Calculated properties

formula & symmetry & theory & remark & highest-frequency Γ mode without LO–TO splitting [1/cm] \\
\hline
tetragonal KLiH2S2 & P-4m2 & PBEsol & without LO-TO splitting & 2525 \\
Co3Ag & Pmmm & MACE-MPA-0 (machine-learned potential) & without LO-TO splitting & 208 \\